Compound; Space group; Case; Functional; Remark; Surface energy [J/m2]
PbSn15S32; #166; (0001) face; DFT (r2SCAN); may be polar; 0.39
ordered Sn0.5Ge0.5O2; #65; (100) face; DFT (r2SCAN); -; 1.32
Ca2Mg12Pt7; #174; (41-50) face; DFT (r2SCAN); -; 1.05
Ga7SbSe20; #8; (20-1) face; r²SCAN+rVV10; perhaps lowered by a distortion; 0.17
Rh2CuZn3; #65; (010) face; r²SCAN+rVV10; -; 2.05
CuFeSe2; #111; (210) face; DFT (r2SCAN); -; 0.62
InN; -; (21-30) face; DFT (r2SCAN); -; 1.53
AgHgBr3; C2/m; (111) surface; r²SCAN+D4; perhaps lowered by a distortion; 0.16
BaZnB2O5; #5; (001) face; DFT (r2SCAN); -; 0.56
Cu2HgSnTe2S2; #42; (011) face; r²SCAN+rVV10; -; 0.42
ScNiZn; #62; (210) face, NSP calculation; DFT (r2SCAN); -; 1.42
ScMg3Au2; #26; (010) face; DFT (r2SCAN); -; 0.98
Li2Ti4O9; #165; (0001) face; DFT (r2SCAN); -; 1.10
V2CrRe; Fm-3m; (331) surface; DFT (r2SCAN); -; 3.24
Zr3P; #86; (510) face; DFT (r2SCAN); -; 1.91
HfTiAl; #194; (10-11) face; DFT (r2SCAN); -; 2.20
BaPdBi; #187; (11-21) face; DFT (r2SCAN); -; 0.62
Sc3ZnGa2; #164; (01-12) face; DFT (r2SCAN); -; 1.46
SrMg2Cl6; #162; (11-20) face; r²SCAN+rVV10; -; 0.42
MgSeO4; #63; (111) face; DFT (r2SCAN); -; 0.62
BaGa12O19; P63mc; (0001) surface; DFT (r2SCAN); may be polar; 1.24
Mg3Ag4In; #166; (01-15) face; r²SCAN+rVV10; -; 1.12
Mg8Be7SnTe16; #82; (100) face; DFT (r2SCAN); -; 0.56
Nb4ZnSi; #124; (110) face; DFT (r2SCAN); -; 2.61